First-principles data

compound, symmetry, system, theory, remark, result
SiH3(NiPr2) adsorption complex on clean Pd(111), -, "coverage 0.95 per nm², reacted: split into SiC6H14N (on Pd) and 3 × H (on Pd), 3 Si-H bonds opened", r2SCAN+rVV10, this method missed its lab check; other products may be lower, energy change on reactive adsorption of the gas-phase molecule (negative if exothermic) -4.84 eV
vapor-phase ligand metathesis of HfH3(CH3O) with AlH3 giving HfH4 and AlH2(CH3O), -, -, ωB97X-D3(BJ), -, "Hf-H distance (new bond, first product) 1.85 angstrom; MBO of the newly formed Hf–H bond in product 1 0.96; Hirshfeld atomic charge of hafnium in product 1 0.76 e; new Al–O bond length in the second product 1.69 angstrom; MBO of the newly formed Al–O bond in product 2 1.17; q_Hirshfeld(Al) in product 2 0.56 e"
reaction Si3H8* → SiH3SiH2* + SiH3* on Si-terminated PtSi(011) (axes b < a < c) precovered with 4.4 PF3 per nm², -, in-plane cell area 1.58 nm², harmonic transition-state theory on rev-vdW-DF2, "this method missed its lab check on clean surfaces' barriers; the surface itself rearranges; the layer rearranges into a higher form than its reference, and a lower one may exist; an adsorbed state may be short-lived; the layer rearranges into a lower form than its reference; the layer has a lower arrangement that the search missed; the search may have missed a lower arrangement of the layer; only an estimate, as no saddle converged; may be too fast, as any rise to the separated fragments isn't counted", log10 of the reverse reaction rate per site in s⁻¹ at unit coverages and 300 °C 5.7
SiH3CH3* → CH3* + SiH3* on silicon-terminated tetragonal MoSi2(112) with 12.1 preadsorbed O/nm², -, in-plane cell area 1.24 nm², optB88-vdW//rev-vdW-DF2, "the same calculation in rev-vdW-DF2 missed its lab check on clean surfaces' barriers; the layer has a lower arrangement that the search missed; the surface itself rearranges; may include a further rebuilding of the surface; only an estimate, as no saddle converged", TS energy vs. gas-phase reactant 0.71 eV
V_O + N near the interface of m-HfO2(001) on amorphous SiO2, -, "located in the monoclinic-phase HfO2, 0.8 Å off interface #2", TASK, one site in one model; shallow levels aren't counted; the passivant doesn't stay bonded at the defect; includes a wider rearrangement of the stack; a more oxidized form may be more stable, lowest-formation-energy charge state at the VBM of monoclinic HfO2 5 e; stable charge with the Fermi level at the CBM of monoclinic HfO2 -1 e
polar Pca2₁ ZrO2 containing In on 6.25% of cation sites together with compensating O-site vacancies on 1.56% of O sites, -, "biaxially strained (0%) (111) film, single Zr30In2O63 SQS, coherent polarization reversal, O-crossing path through Pbcm (cation planes traversed)", r2SCAN+rVV10, this method missed its lab check; real films switch at far lower fields, "intrinsic switching field from the maximum slope of the energy path, forward 16.3 MV/cm; intrinsic coercive field from the maximum slope of the switching path, backward 14.9 MV/cm"
freestanding (001)-oriented monoclinic ZrO2 (P21/c) thin film with a thickness of 6 cation layers, -, "p(2×1), clean surfaces, 2 Al on Zr sites plus 1 O vacancy per 54 Å², dopants one cation layer below the surface", one-shot HSE06 on r2SCAN+rVV10 orbitals and geometries, not checked against measurements, solution energy relative to corundum and monoclinic ZrO2 0.642 eV per Al
vacancy on the Ga site near the interface of Si3N4 on both polar surfaces of Al0.25Ga0.75N, -, "5.8 Å into the Al0.25Ga0.75N from interface 1, the metal face, (0001), of Al0.25Ga0.75N against Si3N4, site bonded to 4 N", HSE06 hybrid DFT, one site in one model; this method missed its lab check, "isotropic N-14 hyperfine coupling constant of the atom with the largest spin density, charge state 0 10.3 MHz"
4H-SiC, P63mc, "B on Si's site next to Sc on Si's site, 4H polytype, charge -1, Cs symmetry, local vibrational mode: the 3rd highest of 4, in a phonon gap", PBEsol at r2SCAN's lattice, "its lab check passed, but had no case like this", ω_harm 707 cm⁻¹
clean (110) surface of molybdenum, -, "reacted Hf(MeCp)2Me(OMe) (rearranged), areal coverage of 0.65 per square nanometer", r2SCAN on r2SCAN+rVV10 geometries, other products may be lower, WF after adsorption 3.52 eV
HfZrO4, Pc, "Au on Hf's site, polar orthorhombic phase, Hf and Zr in alternate (001) planes, charge -2, spin 1/2, about C1 symmetry, nucleus: O with 1 Hf at 2.14 Å, 2 Zr at 2.15 to 2.23 Å and 1 Au at 2.24 Å, 2.24 Å from the atom with the most spin", r2SCAN on HSE06 geometries, -, oxygen-17 quadrupole coupling constant (QCC) -2.02 MHz; integrated spin magnetization in the atom's Voronoi volume 0.093 electrons
reaction Ni(Me-amd)2(g) + Si2H6(g) → NiSi2(s) + 2 CH3NC(CH3)NCH2(g) + 4 H2(g), -, "Me-amd: N,N'-dimethylacetamidinate", RPBE//rev-vdW-DF2, "this method missed its lab check, putting depositions too far uphill", ΔE_rxn (electronic) 0.40 eV; reaction free energy at 200 °C with each gas at 1 bar -2.31 eV; reaction free energy at 300 °C with each gas at 1 bar -2.79 eV; reaction free energy at 400 °C with each gas at 1 bar -3.27 eV
vacuum-separated ZrO2 (011) slab containing 8 cation planes and constructed from the non-centrosymmetric orthorhombic structure (space group Pca2_1), -, "polar axis along c, 3 H2O adsorbed on each surface and 1 H⁺ transferred from the positive to the negative surface per 38 Å² cell", LDA on r2SCAN+rVV10 geometries, not checked against measurements; the bare film is only metastable, H2O uptake energy per cell with respect to the clean slab (negative values favor uptake) -10.866 eV
Si0.5Ge0.5(100)-(2×1):H (one H per dimer atom), -, "etch step (*Ge)2(*SiH)Ge• + SF4(g) → (*Ge)2(*SiH)GeF + SF3(g) (the dangling bond taking F from SF4), simulation cell of 1.22 nm²", r2SCAN+rVV10, a structure isn't fully relaxed; one random arrangement of the alloy, Ge–F distance of the newly created bond at the product geometry 1.77 angstrom
amorphous indium-gallium oxide (2:1 In:Ga), -, "H atom (neighbours Ga at 1.58 Å (which has 3 O), In at 2.44 Å (5 O); nearest O at 2.70 and 2.74 Å) at an O vacancy holding one H (charge +1; as H on metal; the missing O was bonded to 1 In and 2 Ga; nearest metals Ga at 1.9 Å, Ga at 2.5 Å, In at 2.6 Å, In at 2.9 Å and Ga at 3.6 Å)", HSE06 on r2SCAN geometries, "such values missed their lab check, which had only other elements; a learned potential made the glass", C_Q(²H) 0.072 MHz; EFG tensor asymmetry 0.18
wurtzite GaN, P63mc, "Ca on Ga's site next to Mn on Ga's site, net spin 3 μB at charge 0 and 4 μB at charge -1", HSE06 hybrid DFT, such energies were too low in their lab check, "Eem^vert (e⁻ capture, initial q = 0) 1.15 eV; vertical electron photoionization energy of the defect in charge state -1 2.48 eV; vertical emission energy for radiative hole capture at charge state -1 0.74 eV; vertical excitation energy from the VBM to the defect level, initial charge state 0 2.07 eV"
surface-hydroxylated bixbyite-structured In2O3(111) bearing 3.4 bridge-bonded OH per nm², -, "O atom (in C2H6GaO; bonded to H and Ga; accepting an H bond from O) of the adsorbed product of the step O-GaEt2* + H2O → O-GaEt(OH)* + C2H6 (earlier: GaEt3 binds at O-H and loses Et as C2H6), areal coverage of 0.56 per square nanometer", r2SCAN ΔSCF on r2SCAN+rVV10 geometries, "its lab check passed, but had no case like this; the product may have lower forms", "O 1s core ionization energy (relative to the vacuum level of the surface with no adsorbate, calibrated using one experimental peak) 536.03 eV; O 1s binding energy shift relative to the substrate peak 2.16 eV; O 1s XPS shift due to initial-state effects, measured from the substrate's own peak 0.38 eV; ΔBE_final(O 1s) vs. substrate peak 1.78 eV"
α-quartz silicon dioxide, -, "(Cu_i–Mg_Si) defect complex, charge +2, spin 3/2, about C1 symmetry, nucleus: Cu with 3 O at 1.85 to 1.94 Å, part of the defect, 3.95 Å from the atom with the most spin", HSE06 hybrid DFT, "transition-metal guests' couplings missed their lab check; much of the isotropic part may be the PAW potential's error; the orbital term is left out, and may be large", A_iso(⁶³Cu) -54.5 MHz
3C-gallium(III) phosphide, -, "(Zn_Ga–Cd_Ga) defect complex, charge -1, spin 1/2, about Cs symmetry, nucleus: P with 4 Ga at 2.35 to 2.37 Å, 3.73 Å from the atom with the most spin, mean of 2 alike", r2SCAN on HSE06 geometries, -, integrated spin magnetization in the atom's Voronoi volume 0.026 electrons
interstitial O near the interface of HfO2 on Si(001), -, "0.5 Å into the amorphous HfO2 from interface 1, the upper (001) face of Si against HfO2, bonded to 1 Hf + 2 Si at charge 0, bonded to 1 Hf + 1 Si at charge -2", HSE06 hybrid DFT, one site in one model, "net spin polarization N↑ − N↓ in charge state -2 0.00 μB; shortest interatomic distance from the O atom to a bonded neighbour, Si, charge state -2 1.598 angstrom; net atomic charge on the O atom from IAO population analysis, charge state -2 -0.85 e"
Ti(N(CH3)2)2(NH3)Cl2* → Ti(N(CH3)2)2(NH3)Cl* + Cl* on TiN(100) (mixed N/Ti termination), -, -, harmonic transition-state theory on RPBE//rev-vdW-DF2, -, log₁₀ of the forward rate constant kf (s⁻¹) at 200 °C 3.2; log₁₀ of the forward rate constant kf (s⁻¹) at 300 °C 4.8; log₁₀ of the forward rate constant kf (s⁻¹) at 400 °C 5.9
hafnium mononitride, Fm-3m, "freestanding nanowire (growth direction [110], diameter 1.05 nm), wire stoichiometry Hf12N12, 24 atoms in the 1D unit cell", RPBE on rescaled r2SCAN geometries, this method missed its lab check on elements' work functions, work function 3.62 eV
SiCl3OH* → SiCl3* + OH* on silicon-terminated tetragonal WSi2(112) with 12.9 preadsorbed O/nm², -, in-plane cell area 1.24 nm², optB88-vdW//rev-vdW-DF2, "the same calculation in rev-vdW-DF2 missed its lab check on clean surfaces' barriers; the surface itself rearranges; may include a further rebuilding of the surface; only an estimate, as no saddle converged", TS energy vs. gas-phase reactant 0.47 eV
"bare CoSi2(111), ending in a Si-Co-Si trilayer", -, "surface Co atom (bonded to 7 Si, and to Hf of the adsorbate; 0.5 Å below the adsorbate-free surface's top heavy atom) beside intact adsorbed HfI4, coverage 0.91 per nm²", RPBE ΔSCF on r2SCAN+rVV10 geometries, "its lab check passed, but had no case like this; at best metastable, as a reacted form is lower", Co 2p3/2 binding energy shift relative to the substrate peak 0.17 eV